{"formula": "isolated Cl⁰–Cs⁰ atom pair", "case": "lowest electronic state found, relative to the separate atoms", "xc": "scalar-relativistic r2SCAN", "remark": "not checked against measurements", "interatomic potential at 0.25 Å [eV]": 9631.0, "interatomic potential at 0.3 Å [eV]": 6364.3, "interatomic potential at 0.35 Å [eV]": 4288.9, "interatomic potential at 0.4 Å [eV]": 3010.9, "interatomic potential at 0.45 Å [eV]": 2193.5, "interatomic potential at 0.5 Å [eV]": 1648.3}
{"formula": "isolated Al⁰–Cu⁰ atom pair", "case": "lowest electronic state found, relative to the separate atoms", "xc": "scalar-relativistic ωB97M-V", "remark": "not checked against measurements", "interatomic potential at 0.5 Å [eV]": 742.6, "interatomic potential at 0.6 Å [eV]": 429.2, "interatomic potential at 0.7 Å [eV]": 258.4, "interatomic potential at 0.8 Å [eV]": 152.0, "interatomic potential at 0.9 Å [eV]": 89.92, "interatomic potential at 1 Å [eV]": 54.65}
{"formula": "isolated Te⁰–Lu⁰ atom pair", "case": "lowest electronic state found, relative to the separate atoms", "xc": "scalar-relativistic Hartree-Fock", "remark": "not checked against measurements", "interatomic potential at 0.9 Å [eV]": 448.9, "interatomic potential at 1 Å [eV]": 289.1, "interatomic potential at 1.1 Å [eV]": 191.1, "interatomic potential at 1.2 Å [eV]": 128.1, "interatomic potential at 1.3 Å [eV]": 86.81, "interatomic potential at 1.4 Å [eV]": 59.48}
{"formula": "an isolated pair of neutral Tc and Sn atoms", "case": "lowest electronic state found, relative to the separate atoms", "xc": "scalar-relativistic CCSD(T)", "remark": "not checked against measurements; less sure, as one determinant describes the pair poorly", "interatomic potential at 1.4 Å [eV]": 46.04, "interatomic potential at 2 Å [eV]": 1.141}
{"formula": "isolated Sn⁰–Cs⁰ atom pair", "case": "lowest electronic state found, relative to the separate atoms", "xc": "scalar-relativistic LDA", "remark": "not checked against measurements", "interatomic potential at 0.8 Å [eV]": 766.2, "interatomic potential at 0.9 Å [eV]": 487.6, "interatomic potential at 1 Å [eV]": 312.5, "interatomic potential at 1.1 Å [eV]": 204.9, "interatomic potential at 1.2 Å [eV]": 138.0, "interatomic potential at 1.3 Å [eV]": 94.98}
{"formula": "an isolated pair of neutral Li and Ti atoms", "case": "lowest electronic state found, relative to the separate atoms", "xc": "scalar-relativistic Hartree-Fock", "remark": "not checked against measurements", "interatomic potential at 2.2 Å [eV]": 1.012}
{"formula": "an isolated pair of neutral V and W atoms", "case": "lowest electronic state found, relative to the separate atoms", "xc": "scalar-relativistic MP2", "remark": "not checked against measurements; lacks spin-orbit coupling, which matters here; far from CCSD(T), as second order isn't enough", "interatomic potential at 1.2 Å [eV]": 34.05, "interatomic potential at 1.3 Å [eV]": 14.82, "interatomic potential at 1.4 Å [eV]": 3.096, "interatomic potential at 1.5 Å [eV]": -3.959, "interatomic potential at 1.6 Å [eV]": -7.948}
{"formula": "isolated Sc⁰–In⁰ atom pair", "case": "lowest electronic state found, relative to the separate atoms", "xc": "scalar-relativistic LDA", "remark": "not checked against measurements", "interatomic potential at 0.3 Å [eV]": 6910.1, "interatomic potential at 0.35 Å [eV]": 4651.3, "interatomic potential at 0.4 Å [eV]": 3259.2, "interatomic potential at 0.45 Å [eV]": 2356.8, "interatomic potential at 0.5 Å [eV]": 1753.6, "interatomic potential at 0.6 Å [eV]": 1006.2}
{"formula": "isolated Fe⁰–Ni⁰ atom pair", "case": "lowest electronic state found, relative to the separate atoms", "xc": "scalar-relativistic LDA", "remark": "not checked against measurements", "interatomic potential at 0.25 Å [eV]": 7798.6, "interatomic potential at 0.3 Å [eV]": 5032.0, "interatomic potential at 0.35 Å [eV]": 3426.7, "interatomic potential at 0.4 Å [eV]": 2413.1, "interatomic potential at 0.45 Å [eV]": 1653.7, "interatomic potential at 0.5 Å [eV]": 1150.0}
{"formula": "isolated F⁰–Ru⁰ atom pair", "case": "lowest electronic state found, relative to the separate atoms", "xc": "scalar-relativistic PBE0", "remark": "not checked against measurements", "interatomic potential at 1.1 Å [eV]": 27.28, "interatomic potential at 1.2 Å [eV]": 14.66, "interatomic potential at 1.3 Å [eV]": 6.621, "interatomic potential at 1.4 Å [eV]": 1.738, "interatomic potential at 1.5 Å [eV]": -1.088, "interatomic potential at 1.6 Å [eV]": -2.622}
{"formula": "isolated Mo⁰–La⁰ atom pair", "case": "lowest electronic state found, relative to the separate atoms", "xc": "scalar-relativistic MP2", "remark": "not checked against measurements", "interatomic potential at 0.35 Å [eV]": 8856.2, "interatomic potential at 0.4 Å [eV]": 6102.1, "interatomic potential at 0.45 Å [eV]": 4393.2, "interatomic potential at 0.5 Å [eV]": 3251.3, "interatomic potential at 0.6 Å [eV]": 1844.1, "interatomic potential at 0.7 Å [eV]": 1063.7}
{"formula": "isolated Cu⁰–Ru⁰ atom pair", "case": "lowest electronic state found, relative to the separate atoms", "xc": "scalar-relativistic Hartree-Fock", "remark": "not checked against measurements", "interatomic potential at 1.3 Å [eV]": 34.04, "interatomic potential at 1.4 Å [eV]": 23.10, "interatomic potential at 1.5 Å [eV]": 15.41, "interatomic potential at 1.6 Å [eV]": 10.29, "interatomic potential at 1.8 Å [eV]": 4.572, "interatomic potential at 2 Å [eV]": 1.872}